Task: estimate the DFT-PBE result for Mn3Fe2RuAs3 (Amm2, orthorhombic).
Answer: calculated density 8.16 g/cm³, energy relative to competing phases 22 meV/atom, E_coh 4.31 eV per atom and electronic DOS g(EF) 0.44 per eV per atom

Q: What does r²SCAN+rVV10 give for PbThF6 (Pmn2_1, orthorhombic)?
A: The calculated density is 7.92 g/cm³, the energy relative to competing phases is 6 meV/atom and the E_coh is 5.65 eV per atom.

Task: estimate the DFT-r2SCAN result for Ba2AuAs (Pmn2_1, orthorhombic).
Answer: calculated density 6.79 g/cm³, energy relative to competing phases 55 meV/atom and E_coh 3.70 eV per atom

Q: What does DFT-PBE give for BiI3 (P6322)?
A: The calculated density is 5.53 g/cm³, the energy relative to competing phases is 83 meV/atom and the E_coh is 2.02 eV per atom.
When BiI3 (R-3) is measured, the cohesive energy is 1.62 eV per atom (heats of formation). When BiI3 (hexagonal, R-3) is measured, the density is 5.778 g/cm³ (288 K).

Q: What does DFT-r2SCAN give for VRh2Pd2 (Cmmm, orthorhombic)?
A: The calculated density is 11.16 g/cm³, the energy relative to competing phases is 36 meV/atom, the E_coh is 5.03 eV per atom and the electronic DOS g(EF) is 0.96 per eV per atom.

Task: estimate the DFT-PBE result for Li2PtGa (F-43m, cubic).
Answer: calculated density 8.28 g/cm³, energy relative to competing phases -124 meV/atom, E_coh 3.50 eV per atom and electronic DOS g(EF) 0.35 per eV per atom

Task: estimate the DFT-PBE result for hydrogen silsesquioxane (I2_13, cubic).
Answer: calculated density 1.10 g/cm³, energy relative to competing phases 18 meV/atom and E_coh 5.06 eV per atom
Experiment gives H2Si2O3 (R-3) a density of 1.88 g/cm³ (293 K).

Task: estimate the r²SCAN+D4 result for C5H10PN (P1).
Answer: calculated density 1.14 g/cm³ and energy relative to competing phases 177 meV/atom

Q: What does DFT-r2SCAN give for Rb2LaSbS4 (Cm)?
A: The calculated density is 3.88 g/cm³, the energy relative to competing phases is 56 meV/atom and the E_coh is 3.94 eV per atom.

Task: estimate the DFT-r2SCAN result for TmMg5Tl3 (Amm2, orthorhombic).
Answer: calculated density 7.05 g/cm³ and electronic DOS g(EF) 0.28 per eV per atom

Q: What does r²SCAN+rVV10 give for TcN4Cl2 (C2/m, monoclinic)?
A: The calculated density is 2.36 g/cm³, the energy relative to competing phases is 83 meV/atom, the E_coh is 4.41 eV per atom and the electronic DOS g(EF) is 0.23 per eV per atom.

Task: estimate the r²SCAN+U result for K3FeO4 (Pnma).
Answer: calculated density 2.93 g/cm³ and energy relative to competing phases 3 meV/atom

Q: What does DFT-r2SCAN give for KAu3Ga2 (P6/mmm, hexagonal)?
A: The calculated density is 9.96 g/cm³, the energy relative to competing phases is 65 meV/atom, the E_coh is 3.10 eV per atom and the electronic DOS g(EF) is 0.32 per eV per atom.

Task: estimate the DFT-PBE result for CaZrNi2Sb2 (I-42d, tetragonal).
Answer: calculated density 6.66 g/cm³, energy relative to competing phases -46 meV/atom and E_coh 4.57 eV per atom

Task: estimate the DFT-r2SCAN result for LiYTeSe (R3m, rhombohedral).
Answer: calculated density 4.83 g/cm³, energy relative to competing phases 17 meV/atom and E_coh 4.36 eV per atom

Task: estimate the r²SCAN+D4 result for Si2NHCl6 (Cm, monoclinic).
Answer: calculated density 1.85 g/cm³ and energy relative to competing phases 38 meV/atom